DFT results

When hexagonal MoP is calculated with MS2 (remark: doubtful: it includes the strain energy of another functional's geometry), the formation energy is -0.59 eV per atom.